cubic SrLaNi4 [F-43m] was studied in r2SCAN, where its electronic density of states near the Fermi level (within about 0.2 eV) equals 0.781 states/eV per atom, its unscreened plasma energy averaged over polarisation directions equals 3.095 eV and its ρ × λ (directional average) equals 14.01 10⁻¹⁶ Ω m².
YPdCdGe2 [F222] was studied in HSE06, where its volume equals 19.4 Å³ per atom.